Simulation summary

K3Re2OBr10 (I4/mmm), -3% uniaxial strain along [001] by GGA-PBE (remark: doubtful: the average over energy may be far from the value at the Fermi level itself, and can even change the other way) => electronic DOS in a window of about ±0.4 eV centered on the Fermi energy 0.330 states/eV per atom, spin polarization around the Fermi energy -40.48 %
orthorhombic ordered Zr0.25Ti0.75Si2 (Pmm2) by RPBE => electronic DOS in a window of about ±0.4 eV centered on the Fermi energy 0.289 states/eV per atom
orthorhombic Ag2Mg (Cmcm) by r²SCAN => electronic DOS in a window of about ±0.4 eV centered on the Fermi energy 0.297 states/eV per atom
TiPt3S6Se2 (P3m1), +1.2% biaxial strain in the (0001) plane by GFN1-xTB (tight binding) => electronic DOS in a window of about ±0.4 eV centered on the Fermi energy 0.606 states/eV per atom, ΔE vs. the undeformed cell 1.368 meV per atom, ⟨σ∥⟩ (tension positive) 1.165 GPa
WMoAl10 (P312) by GGA-PBE => electronic DOS in a window of about ±0.4 eV centered on the Fermi energy 0.186 states/eV per atom
tetragonal BiPt2Y5 (I4/mcm), with the lattice vectors of Y5Ni2Bi by GGA-PBE (remark: doubtful: the average over energy may be far from the value at the Fermi level itself, and can even change the other way) => electronic DOS in a window of about ±0.4 eV centered on the Fermi energy 0.898 states/eV per atom
hexagonal Mo3TaS8 (P-6m2), +3% uniaxial deformation along [0001] by LDA => electronic DOS in a window of about ±0.4 eV centered on the Fermi energy 0.174 states/eV per atom
Ni8Ge5Si3 (Pm), +3% shear strain between [100] and [010] by GGA-PBE => electronic DOS in a window of about ±0.4 eV centered on the Fermi energy 0.315 states/eV per atom, ΔE vs. the undeformed cell 4.116 meV per atom, shearing stress 3.308 GPa
trigonal Sn2S2SeTe (P3m1), ordered P3m1 structure with 20% unlike-atom pairs by PBEsol+D3 => electronic DOS in a window of about ±0.4 eV centered on the Fermi energy 0.261 states/eV per atom
monoclinic Ga2NAs (Pm) by PBEsol+D3(BJ) => electronic DOS in a window of about ±0.4 eV centered on the Fermi energy 0.094 states/eV per atom
cubic lithium nickel oxide (Fd-3m) by GGA-PBEsol => electronic DOS in a window of about ±0.4 eV centered on the Fermi energy 0.544 states/eV per atom, spin polarization around the Fermi energy 90.23 %, maximum atom-resolved spin moment 0.745 μB
W3MoGeSi7 (I4mm) by GGA-PBEsol => electronic DOS in a window of about ±0.4 eV centered on the Fermi energy 0.149 states/eV per atom
HfZrN2 (P4mm), +2% biaxial strain in the (001) plane, other dimensions held by GGA-PBEsol (remark: doubtful) => electronic DOS in a window of about ±0.4 eV centered on the Fermi energy 0.320 states/eV per atom, ΔE vs. the undeformed cell 18.96 meV per atom
monoclinic Hf4CN3 (C2/m), ordered C2/m structure with 38% unlike-atom pairs by GGA-PBEsol => electronic DOS in a window of about ±0.4 eV centered on the Fermi energy 0.252 states/eV per atom, energy measured from that of the C2/m ordering with an unlike-pair fraction of 46% 7.137 meV per atom
MnFePt (Fmm2) by WC => electronic DOS in a window of about ±0.4 eV centered on the Fermi energy 1.158 states/eV per atom, maximum atom-resolved spin moment 2.442 μB
monoclinic ReMoS2Se2 (Pm) by LDA => electronic DOS in a window of about ±0.4 eV centered on the Fermi energy 0.191 states/eV per atom
trigonal SnRe2TaSe3S5 (P3m1) by GGA-PBE => electronic DOS in a window of about ±0.4 eV centered on the Fermi energy 0.593 states/eV per atom, maximum atom-resolved spin moment 0.095 μB
orthorhombic NbTa2N3 (Pmc21) by LDA => electronic DOS in a window of about ±0.4 eV centered on the Fermi energy 0.126 states/eV per atom
cubic V2CdSe4 (Fd-3m) by WC => electronic DOS in a window of about ±0.4 eV centered on the Fermi energy 0.834 states/eV per atom, spin polarization around the Fermi energy 98.86 %, maximum atom-resolved spin moment 2.139 μB
Sn2Si4CGe5 (P3m1) by GGA-PBEsol => electronic DOS in a window of about ±0.4 eV centered on the Fermi energy 0.134 states/eV per atom
orthorhombic indium (Cmme), at 1 GPa by GGA-PBE => electronic DOS in a window of about ±0.4 eV centered on the Fermi energy 0.467 states/eV per atom
fcc titanium by r²SCAN => electronic DOS in a window of about ±0.4 eV centered on the Fermi energy 1.539 states/eV per atom
orthorhombic Mo3TiSe8 (Imm2) by LDA => electronic DOS in a window of about ±0.4 eV centered on the Fermi energy 0.377 states/eV per atom
cubic copper chromite by rSCAN (remark: doubtful) => electronic DOS in a window of about ±0.4 eV centered on the Fermi energy 0.457 states/eV per atom, spin polarization around the Fermi energy 99.78 %
hexagonal Mo2WN3 (P63/mmc) by SCAN => electronic DOS in a window of about ±0.4 eV centered on the Fermi energy 0.446 states/eV per atom
tetragonal Pt2Co3Si10 (I4/mmm), (100) in-plane biaxial strain of -1% by GGA-PBEsol => electronic DOS in a window of about ±0.4 eV centered on the Fermi energy 0.232 states/eV per atom, ΔE vs. the undeformed cell 2.668 meV per atom, ⟨σ∥⟩ (tension positive) -3.058 GPa
LiNbO2 (P3m1), at 4 GPa by PBE+D3(BJ) => electronic DOS in a window of about ±0.4 eV centered on the Fermi energy 0.268 states/eV per atom
monoclinic ordered W0.75Mo0.25Si2 (C2/m), at 8 GPa by SCAN => electronic DOS in a window of about ±0.4 eV centered on the Fermi energy 0.087 states/eV per atom
rhombohedral Mo2Si5C7 (R3m), +3% (0001) biaxial strain, out-of-plane dimension fixed by LAK => electronic DOS in a window of about ±0.4 eV centered on the Fermi energy 0.252 states/eV per atom
tetragonal MgSn2Cd3Se6 (P4mm) by r²SCAN (remark: doubtful: the average over energy may be far from the value at the Fermi level itself, and can even change the other way) => electronic DOS in a window of about ±0.4 eV centered on the Fermi energy 0.139 states/eV per atom
trigonal WTi2Ta3N6 (P3), (0001) in-plane biaxial strain of +1.2% by LDA => electronic DOS in a window of about ±0.4 eV centered on the Fermi energy 0.130 states/eV per atom, ΔE vs. the undeformed cell 6.956 meV per atom, ⟨σ∥⟩ (tension positive) 8.510 GPa
MnP-type iridium monosilicide by GGA-PBE => electronic DOS in a window of about ±0.4 eV centered on the Fermi energy 0.378 states/eV per atom